{"formula": "GaN", "sg": "P63mc", "case": "slip by 1/3[-1-123] on (11-22), between atomic planes 1.02 Å apart", "xc": "LDA on r2SCAN geometries", "remark": "not checked against measurements", "unstable stacking fault energy γ_usf with relaxation only normal to the slip plane [mJ/m²]": 3410}
{"formula": "amorphous Al2O3 surface with an OH density of 7.2 nm⁻²", "case": "reaction O-H* + InMe3 → O-InMe2* + CH4 (InMe3 = trimethylindium), 1.11 nm² cell, gas at 10 Pa", "xc": "transition-state theory on rev-vdW-DF2//r2SCAN+rVV10", "remark": "this method missed its lab check on sticking probabilities; includes a surface proton's move; one patch of a glass that a learned potential made; the slab has a lower form; with estimated vibrations", "log10 of the site-normalized net reaction rate in s⁻¹ at 150 °C, with competing channels neglected": 4.3, "log10 of the site-normalized net reaction rate in s⁻¹ at 250 °C, with competing channels neglected": 4.2, "log10 of the site-normalized net reaction rate in s⁻¹ at 350 °C, with competing channels neglected": 4.1, "log10 of the site-normalized net reaction rate in s⁻¹ at 450 °C, with competing channels neglected": 3.8}
{"formula": "cubic carbon (C)", "sg": "#227", "case": "point defect Re_C, in its lowest form at each charge", "xc": "hybrid DFT (HSE06)", "(-1/0) level relative to the valence band maximum [eV]": 3.23, "pressure coefficient of ε(0/-1) − E_V [meV/GPa]": 1, "linear pressure coefficient of E_CBM − ε(0/-1) [meV/GPa]": 4}
{"formula": "second transition state in the aqueous cleavage of the Ge-F bond of [GeF4-F]⁻ by water (helped by HF)", "case": "3 further explicit waters, etchant at 1 mol/L, associative path; at this point: Ge-F breaks and 4 H transfers", "xc": "B3LYP-D4/C-PCM", "interatomic distance r(Ge-F) for the bond to the departing group [Å]": 2.712, "imag. freq. (abs. value) [cm^-1]": 80}
{"formula": "electron-impact dissociative attachment of WCl3Br2 gas forming WCl3Br and Br⁻", "xc": "B2GP-PLYP-D3(BJ)//ωB97X-D3(BJ)", "remark": "not checked against measurements", "0 K thermochemical threshold energy [eV]": -0.93}
{"formula": "the reaction Ta(CH3)3Cl2* + AlH(CH3)2* → Ta(CH3)3Cl* + AlH(CH3)2Cl* on Al-terminated Al3Ta(110)", "xc": "harmonic transition-state theory on optB88-vdW//rev-vdW-DF2", "remark": "the same calculation in rev-vdW-DF2 missed its lab check on barriers; DFT didn't follow the whole path", "log₁₀(k_−1/s⁻¹), reverse step, per site with θ = 1 for each reacting adsorbate, T = 300 °C": -4.4}
{"formula": "non-crystalline In–Ga–Zn oxide with [In]:[Ga]:[Zn] = 1:1:4", "case": "Zn atom (bonded to 4 O; 3.69 Å from the defect) at interstitial H (charge +1; as a hydroxyl; nearest metals Zn at 2.3 Å, Zn at 2.4 Å, Zn at 2.4 Å, Zn at 2.6 Å and Zn at 2.7 Å)", "xc": "DFT (r2SCAN)", "remark": "not checked against measurements; a learned potential made the glass; includes a lasting rearrangement of the glass; without the cell's charged background, about 0.2 eV higher per unit of positive charge; with the core hole its sign may differ", "initial-state ΔBE(Zn 1s) vs. the Zn mean in the defect-free film [eV]": 0.01, "initial-state ΔBE(Zn 1s) vs. the same atom without the defect [eV]": 0.13}
{"formula": "non-crystalline In–Ga–Zn oxide with [In]:[Ga]:[Zn] = 5:1:6", "case": "O vacancy (charge +1; the missing O was bonded to 3 In and 1 Zn; nearest metals Zn at 1.8 Å, In at 2.3 Å, In at 2.5 Å, In at 2.8 Å and In at 2.9 Å)", "xc": "HSE06 on r2SCAN geometries", "remark": "not checked against measurements; a learned potential made the glass; it may ionize in a larger cell; this form is never the stable one in HSE06", "rms width of the whole ESR spectrum from In, Ga and H hyperfine coupling [mT]": 138.5, "standard deviation of the full EPR spectrum due to In, Ga and H hyperfine splittings excluding the largest-contributing nucleus [mT]": 19.1, "spin delocalization (participation ratio, fraction of the ~160-atom cell)": 0.069}
{"formula": "electron-impact dissociative attachment of AsHBr2 gas forming AsHBr and Br⁻", "xc": "PBE0-D3(BJ)//ωB97X-D3(BJ)", "remark": "not checked against measurements", "0 K thermochemical threshold energy [eV]": -0.64}
{"formula": "aqueous-phase scission of the silicon–oxygen bond in Si(OH)F2-OSiH3 (a molecular model for SiO2) by the HF2⁻ ion", "case": "1 further explicit water, etchant at 1 mol/L, associative path", "xc": "LC-ωPBE-D3(BJ)/SMD//B3LYP-D4", "remark": "this method missed its lab check; with so few waters the separated reactants lie too high, so the etchant seems too reactive", "free energy of activation ΔG_act (25 °C, max. rise from reactants or any prior minimum) [kJ mol⁻¹]": 41.8, "log10 k (Eyring, per bond, k in s⁻¹, 25 °C, 1 M etchant)": 5.5}
{"formula": "gas-phase dissociative electron attachment e⁻ + FeCpH → FeH⁻ + Cp", "xc": "r2SCAN-D4//ωB97X-D3(BJ)", "remark": "not checked against measurements", "0 K thermochemical threshold energy [eV]": 2.76}
{"formula": "an extra Sn atom in amorphous AlN", "case": "mean over cells' lowest sites", "xc": "DFT (r2SCAN)", "remark": "not checked against measurements; a learned potential made the glass", "(+1/+2) level relative to the valence band maximum [eV]": 1.03, "(0/+1) level relative to the valence band maximum [eV]": 1.42}
{"formula": "O vacancy paired with Al replacing Hf at a head-to-tail 90° domain wall parallel to (011) in the ferroelectric o-phase (Pca21) of Hf0.5Zr0.5O2", "case": "a twin that exchanges b and c, by the operation (a,c,b), cations ordered in planes that alternate along a, charge +1, defect at (0, 0, 0) and (0.25, -0.25, -0.25) of the non-polar parent's cell, 3-fold O site, one defect per 75 Å² of wall, wall moving with oxygen staying in its cation tetrahedron", "xc": "PBEsol on r2SCAN+rVV10 geometries", "remark": "not checked against measurements; the periodic cell distorts the wall's potential step; the wall slides freely from some places; only estimated from the clean wall's barrier; uncorrected for its images' field, which can attract the wall", "overall DW propagation barrier across the defect site (easier direction) [eV]": 0.768, "overall migration barrier of the domain wall past the defect in the harder direction [eV]": 0.768}
{"formula": "the gas-phase dissociative ionization e⁻ + GeCl3(acac) → GeCl2(acac)⁺ + Cl + 2 e⁻", "case": "acac: acetylacetonato", "xc": "ωB97M-V//ωB97X-D3(BJ)", "remark": "not checked against measurements", "0 K thermochemical threshold energy [eV]": 9.38}
{"formula": "breaking of the Si-N bond by HF2⁻(aq) in SiN_x modeled as the cluster Si(NH2)2(OH)-N(SiH3)2", "case": "3 further explicit waters, etchant at 1 mol/L, associative path", "xc": "r2SCAN-D4/SMD//B3LYP-D4", "remark": "this method missed its lab check; the change with temperature is unreliable; probably overstates the barrier, as another protonated group would leave first; ωB97M-V's Si-N barriers are far below those from measured etch rates", "log10 k (Eyring, per bond, k in s⁻¹, 80 °C, 1 M etchant)": 4.7}
{"formula": "intermediate in the aqueous cleavage of the Hf-O bond of HfF3-OSi(OH)3 (a cluster model of a silicate of Hf) by HCl", "case": "3 further explicit waters, etchant at 1 mol/L, its parts already together, a path on which the metal first binds the new group; at this point: with the bond whole and a new group other than water on the metal", "xc": "ωB97M-V/SMD//B3LYP-D4", "Hf(central)–O(leaving) Wiberg index": 0.35, "IAO charge on the central Hf atom [e]": 1.79, "IAO atomic charge on the departing O atom [e]": -0.86, "Wiberg bond order of the new Hf–Cl bond": 0.65}